First-principles data

Q: What does HSE06 ΔSCF on r²SCAN geometries give for a hydroxyl's O at interstitial H (charge +1) in amorphous InGaZnO₄ cooled from the melt at 270 K/ps (remark: a learned potential made the glass; without the cell's charged background, about 0.2 eV higher per unit of positive charge; some sites include a lasting rearrangement of the glass)?
A: The avg. ΔBE(O 1s) (36 sites, vs. mean O BE of the defect-free film) is 1.60 eV, the O 1s BE shift vs. the defect-free film's O mean (lowest of 36 sites) is 0.33 eV, the O 1s core-level shift (CLS) from the mean O 1s BE of the defect-free film, maximum across 36 sites is 2.53 eV and the O 1s XPS binding energy shift from the oxygen average of the defect-free film, mean of the 7 sites coordinated to 2 In and 1 Zn is 1.42 eV.

Q: What does harmonic transition-state theory on rev-vdW-DF2 give for the reaction Si₃H₈* → SiH₃SiHSiH₃* + H* on Ni-terminated δ-Ni₂Si(100) (axes b < a < c) precovered with 5.7 CO per nm² (lateral cell area: 1.05 nm²) (remark: this method missed its lab check on clean surfaces' barriers; the layer rearranges into a higher form than its reference, and a lower one may exist; it may split as it lands)?
A: The decadic logarithm of the forward rate coefficient in s⁻¹ at 200 °C is 8.7, the decadic logarithm of the forward rate coefficient in s⁻¹ at 300 °C is 9.5 and the decadic logarithm of the forward rate coefficient in s⁻¹ at 400 °C is 10.0.

Task: estimate the rev-vdW-DF2 result for the band of the antisymmetric C-H stretch of CH3 bonded to C (4 modes per cell) at the reacting site after the step Ru(dmbd)(CO)3 → Ru(dmbd)(CO)2* + CO* (dmbd = 2,3-dimethylbutadiene) on Mo(110) with no preadsorbed species (A_cell = 1.1 nm²) (remark: not checked against measurements; the product may have lower forms).
Answer: infrared band strength per cell for out-of-plane polarisation 8.7 km/mol

Q: What does r²SCAN+rVV10 give for the ligand transfer O* + Hacnac → O-H* + acnac* (acnac = 4-iminopent-2-en-2-olate), which hands acnac to a top Y atom (originally bonded to 5 O) on bare bixbyite Y2O3(111) (1.94 nm² cell) (remark: the ligand ends on another atom)?
A: The N-Y separation in the product between the intended bonding partners is 4.47 angstrom and the bond length of the newly formed H–O bond in the product state is 0.96 angstrom.